Simulation summary

4H-carborundum, defect pair of vanadium incorporated on the silicon sublattice and a carbon antisite on the silicon site, 4H polytype, charge -1, spin 1, on the quasi-cubic site of Si and the quasi-cubic site of Si, about C1 symmetry, nucleus: Si with 4 C at 1.83 to 1.90 Å, 3.11 Å from the atom with the most spin by PBEsol on HSE06 geometries (remark: the isotropic part lacks core polarization) => Fermi-contact hyperfine coupling a for silicon-29 -21.0 MHz, axial spin-dipolar term b of the ²⁹Si A-tensor (A∥ = a_iso + 2b) -0.85 MHz
β-Si3N4 (P63/m), Al on Si's site next to B on Si's site, charge -1, spin 1/2, about Cs symmetry, nucleus: Si with 4 N at 1.73 to 1.74 Å, 3.39 Å from the atom with the most spin, mean of 2 alike by DD-PBE0 on HSE06 geometries (remark: the isotropic part lacks core polarization) => Fermi-contact hyperfine coupling a for silicon-29 2.70 MHz, axial spin-dipolar term b of the ²⁹Si A-tensor (A∥ = a_iso + 2b) -0.49 MHz
c-elemental silicon, Sb_Si-Au_Si complex, charge -1, spin 1/2, about Cs symmetry, nucleus: Si with 4 Si at 2.34 to 2.36 Å, 5.82 Å from the atom with the most spin, mean of 2 alike by PBEsol on HSE06 geometries (remark: the isotropic part lacks core polarization) => Fermi-contact hyperfine coupling a for silicon-29 -9.78 MHz, axial spin-dipolar term b of the ²⁹Si A-tensor (A∥ = a_iso + 2b) -2.01 MHz